DD-PBE0 on HSE06 geometries gives the Pt_Ti defect in antiferrodistortive strontium titanate (charge +1, spin 1/2, about C1 symmetry, nucleus: O with 2 Ti at 1.88 to 2.04 Å and 2 Sr at 2.66 to 2.68 Å, 4.24 Å from the atom with the most spin) (remark: some of the distortion may be the host's own) an isotropic ¹⁷O hyperfine coupling a of -1.91 MHz, an axial ¹⁷O hyperfine coupling b (A∥ = a + 2b) of -3.29 MHz, a quadrupole coupling eQVzz/h of ¹⁷O of -1.01 MHz and a net spin on the atom (in its Voronoi cell) of 0.019 electrons. LAK on r²SCAN geometries gives an O atom (bonded to 2 Ga and 1 Zn; 2.71 Å from the defect) at interstitial H (charge -1; as H on metal; nearest metals Zn at 1.6 Å, Ga at 1.8 Å, Zn at 2.4 Å, Ga at 3.0 Å and Zn at 3.1 Å) in amorphous Ga-Zn oxide (Ga:Zn = 1:1) (remark: such values missed their lab check; a learned potential made the glass; usually not the lowest form at this charge) a quadrupole coupling C_Q of ¹⁷O of 4.83 MHz. r²SCAN predicts that Li_Be-Li_Be in wurtzite beryllium oxide (in its lowest form at each charge) (remark: its two charges lie on unlike sites or axes; one charge would lose its carrier to a band; not checked against measurements) has a transition level above valence band (0/-1) of -0.17 eV, a pressure coefficient of the transition level's height above the valence band (0/-1) of -11 meV/GPa and a pressure coefficient of the transition level's depth below the conduction band (0/-1) of 60 meV/GPa. HISS predicts that an N vacancy near the interface of SiO2 on Si3N4 (model 2) (6.3 Å into the amorphous Si3N4 from interface 2, at a site bonded to 3 Si) (remark: one site in one model; a metastable level in HSE06; the same calculation in HSE06 missed its lab check) has a transition level above valence band of amorphous Si3N4 (+2/0) of 1.72 eV. r²SCAN on r²SCAN+rVV10 geometries predicts that the reaction Si-O + HBr → Si-Br + H-O of one molecule with one Si-O bond in amorphous Si₄₀O₇₀ cell representing SiOₓ at x = 1.75 (at one 1.63 Å bond picked for a low transition state, with the attacked Si bonded to 3 O and 1 Si, and the leaving O to 2 Si at an angle of 129° to the bond) (remark: barely checked against measurements; the glass is a bond-switching model; probably about 0.2 eV too low, to judge by coupled cluster on molecules; the highest of 2 saddles) has a transition-state energy (relative to the free gas and the empty glass) of 0.89 eV and an activation barrier (from the molecule's lowest state beside the bond) of 1.00 eV. RPBE on r²SCAN geometries gives the K_Al defect in hexagonal AlNTi₂ (P6₃/mmc) (remark: not checked against measurements) a solution energy (against bulk K and bulk Al) of 5.51 eV. r²SCAN gives GaSb (space group F-43m) doped with 5.5×10²⁰ cm⁻³ Si occupying 3.12% of the Ga sublattice (periodic array of neutral dopants, at the undoped r2SCAN+rVV10 lattice) (remark: rough, as the carriers share unlike valleys) a mean linear lattice strain if the cell were freed of 0.101 % and a linear lattice strain per dopant density of 1.85 Å³. rev-vdW-DF2 on r²SCAN+rVV10 geometries predicts that one H atom on freestanding h-BN monolayer with a V_B defect having its 3 rim sites occupied by substitutional O (remark: r2SCAN+rVV10 missed the one such barrier measured; partly strain, at r2SCAN+rVV10's lattice constant) has an energy relative to the free atom (at the transition state for passing through) of 0.82 eV, an energy relative to ½ H2 (at the transition state for passing through) of 3.25 eV and an energy relative to an adatom on the pristine sheet (at the transition state for passing through) of 0.90 eV. r²SCAN+rVV10 predicts that oxygen vacancy (V_O) in the vicinity of the HfO₂/Si(001) interface (6.5 Å into the amorphous HfO2 from interface 1, the upper (001) face of Si against HfO2, total charge 0, reaction: the O vacancy + H2 → 2 H on its cations) (remark: one path at one site in one model; the start was held apart, and is no minimum; the H2 is bound to the site; a doubtful saddle; no saddle lies above both ends; not checked against measurements) has a forward barrier of 0.00 eV. rev-vdW-DF2//r²SCAN+rVV10 gives the removal of one surface atom as ZrO2(g) on initially bare (100) surface of ZrN after N→O exchange of 4.8 per nm² (0.84 nm² cell) (remark: not checked against measurements; an upper bound; r2SCAN+rVV10's magnetism here may be an artefact) a removal energy (at the easiest site found, with any ligands taken from the surface) of 10.02 eV. DFT-LDA gives Y- and Mo-codoped o-HfO₂ (Pca2₁), Y at 6.25% and Mo at 3.12% of the cation sublattice (stress-free, one quasi-random Hf29Y2MoO64 cell) a mean static permittivity (at fixed strain) of 22.3, a static permittivity along the long axis a (at fixed strain) of 19.8, a static permittivity along b (at fixed strain) of 24.8 and a static permittivity along the polar axis c (at fixed strain) of 22.2. r²SCAN+rVV10 predicts that a PbZr₀.₅Ti₀.₅O₃(001) thin-film capacitor (polar tetragonal P4mm phase) with TiN(001) electrodes at zero bias (short circuit) (16 cation planes thick, ending in (Zr,Ti)O2 below and PbO above, ordered alloy, rock-salt TiN strained to fit the film, abrupt single-domain model, polarized toward the top interface, at the interface that the polarization points toward) (remark: not checked against measurements; the electrode is strained by up to 5.5%) has an areal density of contacts from the film's Pb to the electrode's Ti of 6.3 per nm², a shortest length of contacts from the film's Pb to the electrode's Ti of 2.96 Å and a mean length of contacts from the film's Pb to the electrode's Ti of 2.96 Å. HSE06-D3(BJ)//r²SCAN+rVV10 predicts that the etch step F2(g) → F (on 1 Cu) + F (on 3 Cu), with the surface's Cu-Cu and Cu-Cu formed, and Cu-Cu and Cu-Cu parted (F2 breaking its F-F bond) on clean Cu₂O(111) surface (1.24 nm² cell) (remark: the surface is metastable, as it has a lower form) has a calculated gap of the thin slab with its surface states (before the step) of 2.05 eV, a highest occupied level of the slab (before the step, relative to vacuum) of -5.84 eV and a lowest unoccupied level of the slab (before the step, relative to vacuum) of -3.79 eV. r²SCAN+rVV10 gives the reaction B-O-H* + InMe3 → B-O-InMe2* + CH4 (next cycle's ligand exchange; following O-H* + BCl3 → O-BCl2* + HCl and then O-BCl2* + H2O → O-BCl(OH)* + HCl and then O-BCl(OH)* + H2O → O-B(OH)2* + HCl; the grafted B is bonded to one O of the surface) on α-cristobalite SiO₂(101) at a hydroxyl coverage of 4.9 nm⁻² (one OH per silanol Si) (1.63 nm² cell) (remark: charges from the smooth valence density) a Bader charge of the reacting O atom at the transition state of -1.46 e, a Bader charge of the reacting H atom at the transition state of 0.48 e, a Bader charge of the reacting In atom at the transition state of 1.35 e and a Bader charge of the reacting C atom at the transition state of -0.37 e. ωB97X-D3(BJ) gives the gas-phase ligand-exchange reaction NbH₃Cl₂ + BH₃ → NbH₄Cl + BH₂Cl a Nb-Cl distance (reacting bond in the first reactant) of 2.26 Å, a Nb-Cl Mayer bond order (reacting bond in the first reactant) of 1.11, a Hirshfeld charge on the Nb in the first reactant of 0.62 e, a B-H distance (reacting bond in the second reactant) of 1.20 Å, a B-H Mayer bond order (reacting bond in the second reactant) of 0.98 and a Hirshfeld charge on the B in the second reactant of 0.18 e. transition-state theory with Eckart tunneling on PBE0-D3(BJ)//ωB97X-D3(BJ) predicts that the gas-phase silylation IrCl3 + SiH2Cl2 → Ir(SiHCl2)Cl2 + HCl (remark: not checked against measurements; overstated, as the saddle lies below the reactants; strong spin-orbit coupling is left out) has a log10 of the rate constant in cm³ molecule⁻¹ s⁻¹ (100 °C, high-pressure limit) of -9.6, a log10 of the rate constant in cm³ molecule⁻¹ s⁻¹ (200 °C, high-pressure limit) of -9.5, a log10 of the rate constant in cm³ molecule⁻¹ s⁻¹ (300 °C, high-pressure limit) of -9.6 and a log10 of the rate constant in cm³ molecule⁻¹ s⁻¹ (400 °C, high-pressure limit) of -9.8. r²SCAN ΔSCF on HSE06+D3(BJ) geometries predicts that a Hf atom (bonded to 1 H at 1.87 Å and 6 O at 2.03 to 2.51 Å; bonded to the added H; 2.7 Å into the amorphous HfO2 from the interface) at interstitial H (charge -1; 1.2 Å into the amorphous HfO2 from the interface) in a stack of a-HfO₂-coated WSe₂ monolayer (remark: atoms' shifts narrowly missed their lab check; one small model of the interface; the frozen core made Hf's shifts 21% too large in test molecules) has a core-level Hf 4f binding-energy shift (relative to the mean line inside the amorphous HfO2 without the defect) of -0.88 eV. r²SCAN on HSE06 geometries predicts that the Ag_Zr defect in monoclinic zirconia (charge +2, spin 1/2, about C1 symmetry) (remark: a lower, rearranged state exists) has a net spin on all the Ag atoms of 0.00 electrons, a net spin on all the O atoms of 1.04 electrons and a net spin on all the Zr atoms of -0.04 electrons. r²SCAN on r²SCAN+rVV10 geometries predicts that the reaction Si-N + H2 → Si-H + H-N of one molecule with one Si-N bond in hydrogenated amorphous silicon carbon nitride (SiCN:H) with 21 at.% H (model composition Si₄₆N₃₂C₂₆H₂₈) (at one 1.74 Å bond picked as typical, with the attacked Si bonded to 2 N and 2 C, and the leaving N to 3 Si at angles of 90° and 129° to the bond) (remark: barely checked against measurements; the glass is a bond-switching model; other bonds change too; this glass's gap and easiest reactions may be those of defects; probably about 0.2 eV too low, to judge by coupled cluster on molecules; the highest of 2 saddles; the attacked bond doesn't fully break) has a transition-state energy (relative to the free gas and the empty glass) of 2.53 eV and an activation barrier (from the molecule's lowest state beside the bond) of 0.86 eV. LAK on r²SCAN geometries gives an O atom (bonded to 1 In and 2 Ga; 2.46 Å from the defect) at an O vacancy holding one H (charge -1; as H on metal; the missing O was bonded to 1 In and 2 Ga; nearest metals Ga at 1.4 Å, Ga at 1.6 Å, In at 2.4 Å, Ga at 2.8 Å and Ga at 3.4 Å) in non-crystalline In-Ga oxide of metal composition In:Ga = 1:5 (remark: such values missed their lab check; a learned potential made the glass; metals trap two of the electrons, and in HSE06 such forms are almost never as stable as charge +1) a quadrupole coupling C_Q of ¹⁷O of 5.00 MHz. r²SCAN predicts that an O atom (bonded to 2 In and 1 Ga; 2.84 Å from the defect) at an O vacancy holding two H (charge +2; as one H on metal and a hydroxyl; the missing O was bonded to 2 In and 1 Ga; nearest metals Ga at 1.9 Å, In at 2.3 Å, In at 2.4 Å, In at 3.4 Å and Ga at 3.5 Å) in non-crystalline In-Ga oxide of metal composition In:Ga = 1:2 (remark: such values missed their lab check; a learned potential made the glass; includes a lasting rearrangement of the glass) has a quadrupole coupling C_Q of ¹⁷O of 5.54 MHz and a field-gradient asymmetry η of 0.60. r²SCAN predicts that a suspended (110)-oriented film, 4.8 nm in thickness, of tetragonal copper dialuminide (I4/mcm) (45 atomic layers, both faces Al-terminated and cut 1.35 Å above the next Al layer, 300 K, current along [1-1-1]) (remark: not checked against measurements) has a ballistic conductance per width of 46.6 G₀/nm, a ballistic conductance per cross-sectional area of 0.751 ×10¹⁵ S/m², a ratio to the bulk's ballistic conductance per area of 0.786 and a ratio to the bulk's conductivity (at the same constant relaxation time) of 0.627. PBE0-D3(BJ)//ωB97X-D3(BJ) gives the gas-phase ligand-exchange reaction RuHCl₃ + BH₃ → RuH₂Cl₂ + BH₂Cl (remark: not checked against measurements; a ground state's spin is unsure) a reaction enthalpy at 298 K of -101.0 kJ/mol. r²SCAN+rVV10//rev-vdW-DF2 predicts that the Al(CH₃)₂Cl* → Al(CH₃)Cl* + CH₃* step on a mixed Al/Ni-terminated NiAl(110) slab carrying 7.5 co-adsorbed Cl per nm² (0.94 nm² cell) (remark: the same calculation in rev-vdW-DF2 missed its lab check on clean surfaces' barriers; only an estimate, as no saddle converged) has an energy of the transition state relative to the gas-phase reactant of 0.32 eV and an energy of the transition state less that on the clean surface, both relative to the gas of 1.35 eV.